K2SiF2Br2Cl2 [Fmmm] by DFT-r2SCAN → volume 24.5 Å³ per atom
(100)-oriented triclinic copper(II) tungstate surface [P-1], 4.6 Å thick by AM05 (remark: not the ground state) → net moment 0.00 μB per atom
ordered MgGeSeS0.5Te1.5 [Cm] by DFT-r2SCAN → volume 26.3 Å³ per atom
(100)-oriented intermetallic Ti5PtZn2 surface [I4/mmm], 5.7 Å thick by MACE-MPA-0 (machine-learned potential) → surface energy 1.61 J/m²
La4H8Br3Cl [Pm] by r2SCANh (remark: doubtful: it includes the strain energy of another functional's geometry) → energy of mixing from LaH2Br and LaH2Cl in the R-3m structure 0.330 meV/atom
intermetallic La2AuGa7 [P-4m2], neutral missing La atom, 30 atoms/cell by DFT-HSE06 → density of states within about 0.4 eV of the Fermi level 0.276 states/eV per atom
rubidium vanadium selenide (RbVSe2) [Fddd] by DFT-PBEsol → lattice constant a 5.696 Å, lattice constant b 13.46 Å, lattice constant c 24.39 Å
intermetallic Rh7In [Fm-3m], neutral missing Rh atom (next to 12 Rh), In-rich case, periodic cell with 32 atoms by MACE-MPA-0 (machine-learned potential) → defect formation energy 2.39 eV
BSeS [P-1] by AFQMC → cohesive energy 4.160 eV/atom
Ba2Ga2O5 [C2/m] by DFT-HSE06 (remark: doubtful) → hole mass (harmonic mean over directions) 1.331 m_e
HfAgZn14 [Amm2] by DFT-HSE06 → density of states within about 0.4 eV of the Fermi level 0.248 states/eV per atom
triclinic niobium trisulfide, Ta atom occupying a Nb lattice site (site 1 of 2), 1 of 8 replaced by PET-MAD-S 1.6+D3(BJ) (machine-learned potential) → substitution energy 0.13 eV
(010)-oriented intermetallic Zr2TiIr2In3 surface [Amm2], 19.3 Å thick by DFT-HSE06 (remark: doubtful: it includes the strain energy of another functional's geometry) → surface energy 1.92 J/m²
yttrium hafnium oxide (Y2HfO5) [Cmcm], (001) surface plane, 5.4 Å thick by DFT-r2SCAN → ionization potential 4.15 eV
(100)-oriented Sc4AsTe3 surface [I4/mmm], 14.2 Å thick by vdW-DF3-opt2 → density of states within about 0.2 eV of the Fermi level 0.696 states/eV per atom
strontium copper bismuth selenide (SrCuBiSe3) [P2_1/m], (010) surface plane, 6.1 Å thick by HISS+SOC → computed band gap 1.06 eV